orthorhombic La1 Ni1 Si1 (space group Cmce), (110) face, treated as non-magnetic; r2SCAN+rVV10; E<sub>vac</sub> − E<sub>F</sub>: 2.3 eV
tetragonal ordered IrIn<sub>0.2</sub>Ga<sub>0.8</sub> (space group P4/mmm); r²SCAN; mean atomic volume: 14 Å3/atom
rhombohedral C1 O2 W2 (space group R-3m); r²SCAN; magnetic moment: 0.0 μB per atom
hexagonal Au1 Ho1 Si1 (space group P6<sub>3</sub>mc); r²SCAN; ΔH<sub>f</sub>: -0.9 eV atom⁻¹
orthorhombic Cl1 O2 Sb1 Zn1 (space group Cmcm), (010) face; r2SCAN+rVV10; ionization energy (IE) calculated with a semilocal XC functional: 8.00 eV; electron affinity χ from a semilocal functional: 5.24 eV
tetragonal Li2 P5 Rh3 Ru3 (space group I-4m2); a learned potential, on a structure that the potential relaxed and DFT didn't; MLIP-relaxed volume (no DFT relaxation): 14.26 Å3/atom; energy of formation ΔE<sub>f</sub> from a machine-learned interatomic potential at the geometry optimized with that potential rather than DFT: -0.671 eV atom⁻¹; ML-potential decomposition energy (negative if stable, structure relaxed by the potential and not by DFT): 37 meV per atom
orthorhombic Cd2 Ni4 Tb3 (space group Immm), (001) face; RPBE; RPBE adsorption energy of H: 0.06 eV; RPBE E<sub>ad</sub>(CH<sub>3</sub>): 1.20 eV; relative adsorption energy E<sub>ad</sub>(H) − E<sub>ad</sub>(CH<sub>3</sub>) at the RPBE level: -1.14 eV
orthorhombic Li2 Mo5 Ni12 (space group Immm); r²SCAN; magnetic moment: 0.0 μB per atom
InP with 2×10¹⁴ cm⁻³ C at +0.6% strain; effective-mass theory with HSE06 parameters and dopant level; dopant ionization energy: 35.8 meV; rms radial extent: 2.78 nm
tetragonal Au4 Sc4 Sr1 (space group P4/nmm); r²SCAN; magnetic moment: 0.0 μB per atom
MoS2 with 15% WS2, doped with 10^17.95 cm⁻³ P, grown at 650 °C with anion share 0.67; HSE06 defect energies in mass action (remark: in holes, at the solubility limit); common logarithm of the doping limit per cubic centimetre: 16.23
tetragonal P1 Pd5 Sb1 (space group P4/mmm); BEEF-vdW; mass density: 9.83 g cm⁻³; N(E<sub>F</sub>): 0.66 per eV per atom
Be defect in Ga<sub>22</sub>In<sub>14</sub>N<sub>36</sub> (layer thickness 15 nm); HSE06 multiphonon and radiative capture in SRH statistics; log10 of the Shockley–Read–Hall lifetime: -8.92 s
Ba2CuO2I (space group R-3m); r2SCAN+rVV10; magnetic moment: 0.0 μB per atom
tetragonal Ba2 S1 Se2 (space group I4<sub>1</sub>md); r2SCAN+rVV10; ΔH<sub>f</sub>: -1.9 eV atom⁻¹
Mn7SiO12 (space group I41/acd), neutral O vacancy; r2SCAN+U; change in net magnetic moment per vacancy: 2 μ_B
trigonal Cl12 Hg3 U1 (space group P-31m); HSE06+D3; theoretical band-gap energy: 2.8 eV
rhombohedral Cl1 Ti1 (space group R-3m); r2SCAN+rVV10; magnetic moment: 0.0 μB per atom
SiO<sub>2</sub> with the TON framework (T = 270 K, p = 1 bar), single-component Kr; VASP (PBE-D3); diffusion barrier height: 0.784 RT; log10(K<sub>H</sub> [mmol g⁻¹ bar⁻¹]): 1.28
hexagonal Be2 Hf1 (space group P6/mmm), (11-20) face; r²SCAN (remark: perhaps lowered by a distortion); surface energy σ: 2.5 J/m²
MgPtSi (space group Pnma), (101) surface; RPBE; RPBE adsorption energy of H: -0.03 eV; RPBE E<sub>ad</sub>(CH<sub>3</sub>): 0.56 eV; relative adsorption energy E<sub>ad</sub>(H) − E<sub>ad</sub>(CH<sub>3</sub>) at the RPBE level: -0.59 eV
SnSe with Na impurities at 10^19.05 cm⁻³, grown at 500 °C under conditions corresponding to 1 on a scale from anion-poor (0) to anion-rich (1); VASP (PBEsol with hybrid band edges); log₁₀ of the hole density in cm⁻³: 19.25; acceptor transition level relative to the VBM: 0.00163 eV; base-10 logarithm of the compensating charge per cubic centimeter: 14.17; supersaturation in energy terms: -0.308 eV
InP: InP with 2 C and 2 O added, and 1 In and 1 P removed, in charge state −2, structure c88443; our DFT code (PBEsol); E<sub>rel</sub> (start = 0): -0.23 eV
monoclinic Cu1 O8 Ta3 (space group C2/c); r²SCAN; mass density: 8.73 g cm⁻³; E<sub>hull</sub> (compound itself excluded from the hull): 38 meV per atom; cohesive energy per atom: 6.94 eV atom⁻¹